First-principles data

W2MoS5Se (space group Cm), sheet, 1 layer by PBE+D3(BJ) → calculated electronic band gap 1.7 eV
LiSi2N3, (110) film, about 9 Å thick (on the ordered crystal's own axes) by WC → calculated electronic band gap 3.6 eV
(11-20)-oriented ScLuPCl surface (space group R3m), 5.7 Å slab by DFT-PBEsol → calculated electronic band gap 0.0 eV
(110)-oriented AlRuTi2 surface (space group P4/mmm), 4.4 Å slab by DFT-PBEsol → calculated electronic band gap 0.0 eV